Computed values

DFT-r2SCAN predicts that the (10-11) surface of Li6Si (space group R-3m, No. 166) has a surface energy of 0.60 J/m². DFT-r2SCAN gives the (21-30) surface of β-Si3N4 (space group P6_3/m, No. 176) a surface energy of 2.44 J/m². In the lab, Si3N4 (phase not stated) shows a mean surface energy of 1.8 J/m² (powder, clean, not oxidised). DFT-r2SCAN gives the (10-17) surface of Sc2Ni3Ir (space group R-3m, No. 166) (no spin) a surface energy of 2.14 J/m². r2SCAN+rVV10 predicts that the (0 1 0) surface of MoTe16Se7O56 (space group Cm, No. 8) (remark: perhaps lowered by a distortion) has a surface energy of 0.69 J/m². r2SCAN+rVV10 predicts that the (3 3 1) surface of Hf3V3N (space group Fd-3m, No. 227) has a surface energy of 2.62 J/m². DFT-r2SCAN gives the (11-21) surface of ScWSi (space group P-62m, No. 189) a surface energy of 1.98 J/m². r2SCAN+rVV10 gives the (1 0 0) surface of AlTi7N8 (space group Fm-3m, No. 225) a surface energy of 1.79 J/m². DFT-r2SCAN gives the (10-14) surface of TiVO3 (space group R-3) a surface energy of 1.45 J/m². DFT-r2SCAN predicts that the (1 1 0) surface of Ca2Ga3 (space group Fdd2, No. 43) has a surface energy of 0.86 J/m². DFT-r2SCAN predicts that the (1-11) surface of Fe7Al12 (space group P-1) has a surface energy of 1.82 J/m². r2SCAN+rVV10 gives the (11-20) surface of Pd6Al (space group R-3m) a surface energy of 1.80 J/m². DFT-r2SCAN gives the (0 2 1) surface of CaAu6 (space group C2/c, No. 15) a surface energy of 0.91 J/m². DFT-r2SCAN gives the (2 1 1) surface of L21 PrAu2In a surface energy of 0.98 J/m². DFT-r2SCAN predicts that the (2 1 0) surface of NaMg6GaO8 (space group P4/mmm, No. 123) has a surface energy of 1.36 J/m². r2SCAN+rVV10 predicts that the (1 0 1) surface of Y2C2Te (space group C2/c, No. 15) has a surface energy of 0.78 J/m². DFT-PBEsol gives the (0 1 2) surface of CaNbO3 (space group Pnma, No. 62) a surface energy of 1.46 J/m². r2SCAN+U predicts that the (0 0 1) surface of SrMg24Zn3Ni4O32 (space group I4/mmm, No. 139) has a surface energy of 0.78 J/m². DFT-r2SCAN gives the (110) surface of Ba5(BO3)3Cl (space group C2221) a surface energy of 0.72 J/m². DFT-r2SCAN predicts that the (10-10) surface of Ta7Ru6B8 (space group P6/m, No. 175) has a surface energy of 3.28 J/m². DFT-r2SCAN predicts that the (20-21) surface of Ta2V3Ge (space group P63/mmc) has a surface energy of 2.59 J/m². r2SCAN+rVV10 predicts that the (10-10) surface of Ca3Pd2 (space group R-3, No. 148) has a surface energy of 0.87 J/m². DFT-r2SCAN predicts that the (2 0 -1) surface of Sr2Sc2O5 (space group C2/m, No. 12) (remark: perhaps lowered by a distortion) has a surface energy of 0.89 J/m². DFT-r2SCAN predicts that the (210) surface of V5Si3 (space group I4/mcm) has a surface energy of 2.79 J/m². r2SCAN+rVV10 predicts that the (0 1 0) surface of Ag2CdGeTe3Se (space group Cm, No. 8) (remark: perhaps lowered by a distortion) has a surface energy of 0.49 J/m².